DFT results

formula  system  method  remark  lattice strain along a if the cell were freed [%]  lattice strain along b if the cell were freed [%]  lattice strain normal to a and b if the cell were freed [%]  linear lattice strain per unit dopant concentration [Å^3]  computed bandgap shift caused solely by the dopants' lattice strain [eV]
β-Ga2O3:Tl (C2/m) with [Tl] = 1.6×10²¹ cm⁻³ (4.17% of the Ga sites)  periodic array of neutral dopants, site beside 6 O, at the undoped r2SCAN lattice, site symmetry m  r2SCAN  not checked against measurements  0.661  0.849  0.392  4.00  -0.149
β-Ga2O3:F (C2/m) with [F] = 3.2×10²¹ cm⁻³ (5.56% of the O sites)  periodic array of neutral dopants, site beside 3 Ga (1 of them tetrahedral), at the undoped r2SCAN lattice, site symmetry m  r2SCAN  not checked against measurements; another form is close in energy, and other methods may prefer it  0.576  0.808  0.903  2.40  -0.183